Calculated properties

- one additional Ni atom in an amorphous borosilicate network with four B atoms per 15 Si atoms, +1 charge state, average over supercells: r2SCAN+rVV10 on r2SCAN geometries (remark: not checked against measurements; the glass is a bond-switching model) ΔE‡ for 10 Å migration from the lowest-energy site 0.78 eV
- Au interstitial in a-HfO2, +1 charge state, average over supercells: HSE06 on r2SCAN geometries (remark: not checked against measurements; a learned potential made the glass; may be too low, as a lower state was found; a lower path may be missing) ΔE‡ for 10 Å migration from the lowest-energy site 3.04 eV
- an extra Zn atom in amorphous Y2O3, charge +2, mean over cells: PBEsol on r2SCAN geometries (remark: not checked against measurements; a learned potential made the glass; a lower path may be missing; the glass settles at the lowest site, which raises the barrier) ΔE‡ for 10 Å migration from the lowest-energy site 3.22 eV
- an extra Ti atom in amorphous HfO2, charge +4, mean over cells: r2SCAN+rVV10 on r2SCAN geometries (remark: not checked against measurements; a learned potential made the glass; a saddle is unconfirmed; a lower path may be missing; may be too low, as a lower state was found) ΔE‡ for 10 Å migration from the lowest-energy site 3.86 eV
- Ir interstitial in a-GeS2, +1 charge state, average over supercells: DD-PBE0 on r2SCAN geometries (remark: not checked against measurements; a learned potential made the glass; the guest binds to a flaw of the glass in some cells; a lower path may be missing) ΔE‡ for 10 Å migration from the lowest-energy site 3.07 eV
- Rh interstitial in a-Sc2O3, +1 charge state, average over supercells: r2SCAN (remark: not checked against measurements; a learned potential made the glass; the glass settles at the lowest site, which raises the barrier) ΔE‡ for 10 Å migration from the lowest-energy site 2.77 eV
- an extra In atom in amorphous HfO2, charge +3, mean over cells: DD-PBE0 on r2SCAN geometries (remark: not checked against measurements; a learned potential made the glass; a lower path may be missing) ΔE‡ for 10 Å migration from the lowest-energy site 3.76 eV
- interstitial Sc in a-SiN:H with 20 at.% H, +1 charge state, average over supercells: r2SCAN+rVV10 on r2SCAN geometries (remark: not checked against measurements; the glass is a bond-switching model; a lower path may be missing; the guest binds to a flaw of the glass in some cells) ΔE‡ for 10 Å migration from the lowest-energy site 3.78 eV
- Mo interstitial in a-La2Si2O7, 0 charge state, average over supercells: PBEsol on r2SCAN geometries (remark: not checked against measurements; a learned potential made the glass) ΔE‡ for 10 Å migration from the lowest-energy site 2.34 eV
- an extra Sb atom in hydrogenated amorphous silicon, with 10% H, charge +1, mean over cells: DD-PBE0 on r2SCAN geometries (remark: not checked against measurements; a learned potential made the glass; an electronic state is unsure; a saddle is unconfirmed; a lower path may be missing; the glass settles at the lowest site, which raises the barrier) ΔE‡ for 10 Å migration from the lowest-energy site 2.97 eV
- Mo interstitial in a-Y2Si2O7, 0 charge state, average over supercells: HSE06 on r2SCAN geometries (remark: not checked against measurements; a learned potential made the glass; a lower path may be missing) ΔE‡ for 10 Å migration from the lowest-energy site 3.14 eV